Calculated properties

Q: What does GGA-PBE give for a neutral Sn monovacancy (VSn) (site 2 of 6) in ordered Sn0.6Ge0.4 (Cm) (cell size N_atoms = 30) (remark: doubtful)?
A: The net spin magnetisation per cell is 0.195 μB and the maximum spin magnetic moment on a single atom is 0.036 μB.

Task: estimate the GGA-PBEsol result for a Zn-on-Tl substitution (ZnTl) in a sheet of TlGeF3 (substituted fraction x = 1/4).
Answer: net spin magnetisation per cell 1 μB and maximum spin magnetic moment on a single atom 0.289 μB

Task: estimate the AM05+U result for a neutral Cd monovacancy (VCd) (site 2 of 2) in Zn3Cd2MgO6 (Cm) (cell size N_atoms = 36).
Answer: net spin magnetisation per cell 2 μB and maximum spin magnetic moment on a single atom 0.288 μB

Task: estimate the DFT-LDA result for a neutral Sb-on-Te antisite (SbTe) (site 3 of 6) in a sheet of BiSb3Te6 (cell size N_atoms = 20) (remark: doubtful).
Answer: net spin magnetisation per cell 0.000 μB and maximum spin magnetic moment on a single atom 0.000 μB

Q: What does GGA-PBEsol give for a Hg-on-Al substitution (HgAl) in AlLaSrO4 (I4mm) (substituted fraction x = 1/5)?
A: The net spin magnetisation per cell is 1 μB and the maximum spin magnetic moment on a single atom is 0.240 μB.

Q: What does vdW-DF2 give for a neutral La vacancy in KLaTi2O6 (P4/mmm) (40-atom cell) (remark: doubtful: the moment doesn't fit the electron count, so bands are partly filled on this k-mesh)?
A: The net spin magnetisation per cell is 1.384 μB and the maximum spin magnetic moment on a single atom is 0.100 μB.

Task: estimate the GGA-PBE result for P substituting for O (site 3 of 3) in Mg3ZnO4 (P4/mmm) (under +1.6% of biaxial strain in the (001) plane, 1 in 16) (remark: doubtful: the moment doesn't fit the electron count, so bands are partly filled on this k-mesh).
Answer: net spin magnetisation per cell 0.761 μB and maximum spin magnetic moment on a single atom 0.140 μB

Task: estimate the DFT-LDA result for a neutral As vacancy (next to 3 Al and 1 Ga) in Ga5AlN4As2 (P3m1) (36-atom cell) (remark: doubtful).
Answer: net spin magnetisation per cell 0.001 μB and maximum spin magnetic moment on a single atom 0.000 μB

Q: What does GGA-PBE give for a N-on-O substitution (NO) (next to 3 La and 1 Lu) in Lu2Y2La2O9 (P3m1) (substituted fraction x = 1/27)?
A: The net spin magnetisation per cell is 1 μB and the maximum spin magnetic moment on a single atom is 0.469 μB.

Q: What does DFT-LDA give for Te substituting for Br (site 3 of 3) in NbBr4 (C2/m) (12.5% Te) (remark: doubtful: the moment doesn't fit the electron count, so bands are partly filled on this k-mesh)?
A: The net spin magnetisation per cell is 0.647 μB and the maximum spin magnetic moment on a single atom is 0.192 μB.

Q: What does revPBE give for a neutral As vacancy in B6As (R-3m) (56-atom cell)?
A: The net spin magnetisation per cell is 0.989 μB and the maximum spin magnetic moment on a single atom is 0.193 μB.

Q: What does GGA-PBEsol give for a neutral In monovacancy (VIn) (site 3 of 3) in ordered In1.5Al0.5O3 (R3) (cell size N_atoms = 40)?
A: The net spin magnetisation per cell is 2.998 μB and the maximum spin magnetic moment on a single atom is 0.356 μB.

Q: What does GGA-PBEsol give for a neutral Al vacancy in InAlP2 (P3m1) (36-atom cell) (remark: doubtful)?
A: The net spin magnetisation per cell is 0.478 μB and the maximum spin magnetic moment on a single atom is 0.056 μB.

Task: estimate the MS2 result for a neutral Si vacancy in SnSiC2 (P-4m2) (32-atom cell).
Answer: net spin magnetisation per cell 3.994 μB and maximum spin magnetic moment on a single atom 0.372 μB

Q: What does RPBE give for a K-on-Ba substitution (KBa) (site 1 of 2) in Ti2HfBa3O9 (Pmm2) (substituted fraction x = 1/6) (remark: doubtful)?
A: The net spin magnetisation per cell is 0.003 μB and the maximum spin magnetic moment on a single atom is 0.000 μB.

Task: estimate the GGA-PBE result for a Br-on-Se substitution (BrSe) in a sheet of GaSe (substituted fraction x = 1/18) (remark: doubtful).
Answer: net spin magnetisation per cell 0.463 μB and maximum spin magnetic moment on a single atom 0.014 μB